Calculated properties

Formula & Theory & Remark & Breaking Zr-C bond distance at the TS [Å] & net atomic Bader charges summed over the adsorbate in the transition state [e] & Change in forward activation energy on including zero-point energy [eV] \\
\hline
reaction Zr(Cp)* → Zr* + (Cp)* on Si-terminated ZrSi2(021) (axes c < a < b) & rev-vdW-DF2 & the saddle has no imaginary mode on a rigid slab; the surface itself rearranges; DFT didn't follow the whole path & 2.36 & 0.22 & -0.09 \\